{"compound": "Fe3PdSb4", "space_group": "P63/mmc", "method": "r2SCAN", "theoretical band gap [eV]": 0.00}
{"compound": "Cs₃CdVSe₅", "space_group": "#12", "method": "r2SCAN", "density [g/cm³]": 3.98, "cohesive energy [eV/atom]": 3.16}
{"compound": "Gd2RuO5", "space_group": "C2/m", "method": "r2SCAN", "formation energy [eV/atom]": -2.80}
{"compound": "Ti₃VN₄", "space_group": "#221", "method": "r2SCAN", "density [g/cm³]": 5.54, "energy above competing phases [meV/atom]": 1, "cohesive energy [eV/atom]": 6.53, "states at Fermi level [per eV per atom]": 0.29}
{"compound": "VCo3Zn2", "space_group": "P-3m1", "method": "r2SCAN", "bulk modulus [GPa]": 164}
{"compound": "Cu5AlO3S", "space_group": "P-1", "method": "r2SCAN+rVV10", "formation energy [eV/atom]": -1.10}
{"compound": "GaNbO₄", "space_group": "#88", "method": "r2SCAN", "formation energy [eV/atom]": -2.53}
{"compound": "MnCu₄Ga", "space_group": "#164", "method": "r2SCAN", "shear modulus [GPa]": 49, "Young's modulus [GPa]": 130}
{"compound": "Sr₂Ge₂Si", "space_group": "#71", "method": "r2SCAN", "density [g/cm³]": 4.08, "energy above competing phases [meV/atom]": 298, "cohesive energy [eV/atom]": 3.49, "states at Fermi level [per eV per atom]": 0.74}
{"compound": "Cm₂Zr₂O₇", "space_group": "#227", "method": "HSE06", "mean altermagnetic splitting in HSE06 [eV]": 0.073}
{"compound": "MoMnGa₈", "space_group": "#221", "system": "double counting: fixed, bands: pbesol, kelvin: 600", "method": "PBEsol+DMFT at 600 K with a fixed double counting, paramagnetic", "paramagnet's gap by DMFT [eV]": 0.0, "mass enhancement by DMFT": 1.39, "electronic heat capacity coefficient γ by DMFT, per formula unit [mJ/(mol K²)]": 12.2, "lasting local moment by DMFT [μB]": 0.46, "instantaneous local moment by DMFT [μB]": 1.94}
{"compound": "MgB₄N₄", "space_group": "#164", "method": "HSE06", "theoretical band gap [eV]": 3.36}
{"compound": "Ba(BF₄)₂", "space_group": "#70", "method": "r2SCAN", "formation energy [eV/atom]": -3.48}
{"compound": "LiWSbO₆", "space_group": "#149", "method": "DD-r2SCANH with spin-orbit coupling", "excess of the least direct gap over the band gap by DD-r2SCANH [eV]": 0.13}
{"compound": "Mg₂AlNbO₆", "space_group": "#146", "system": "gap: HSE06, wavelength: 589, thickness: 500", "method": "r2SCAN with independent particles and HSE06's gap", "spread of the onset of absorption between polarisations [eV]": 0.17, "absorption coefficient at 589 nm [per μm]": 0.00, "limiting solar efficiency of a film 500 nm thick [%]": 0.0, "electronic permittivity by independent particles": 3.69, "Abbe number": 37.9}
{"compound": "GdScV₂Ge₂", "space_group": "#107", "method": "r2SCAN", "volume [Å³/atom]": 19.4}